According to r2SCAN meta-GGA, As3GeZn2 (#9) has a first-neighbor distance r(Ge–As) of 2.42 angstrom and a first-neighbor distance r(Zn–As) of 2.43 angstrom.
According to r²SCAN+U, Cr2MgO6 (#12) has a first-neighbor distance r(Cr–O) of 1.60 angstrom and a first-neighbor distance r(Mg–O) of 2.07 angstrom.
According to r²SCAN+rVV10, Ruddlesden–Popper Ba3Hf2S7 (#139) has a first-neighbor distance r(Hf–S) of 2.48 angstrom and a first-neighbor distance r(Ba–S) of 3.09 angstrom.
According to r2SCAN meta-GGA, Ca2Ni3Sn5 (Ibam) has a first-neighbor distance r(Ni–Sn) of 2.49 angstrom and a first-neighbor distance r(Ca–Sn) of 3.09 angstrom.
According to r2SCAN meta-GGA, Ba6Ni25S27 (Pm-3m) has a first-neighbor distance r(Ni–S) of 2.19 angstrom and a first-neighbor distance r(Ba–S) of 3.06 angstrom.
According to r2SCAN meta-GGA, AsCNbV (#186) has a first-neighbor distance r(V–C) of 2.10 angstrom, a first-neighbor distance r(Nb–C) of 2.21 angstrom and a first-neighbor distance r(V–As) of 2.54 angstrom.
According to r²SCAN+U, Cl6CsU (#166) has a first-neighbor distance r(U–Cl) of 2.53 angstrom and a first-neighbor distance r(Cs–Cl) of 3.99 angstrom.
According to r²SCAN+rVV10, C9H8Br2O (#14) has a first-neighbor distance r(H–O) of 0.99 angstrom, a first-neighbor distance r(C–H) of 1.08 angstrom, a C–C nearest-neighbor distance of 1.38 angstrom and a first-neighbor distance r(C–Br) of 1.90 angstrom.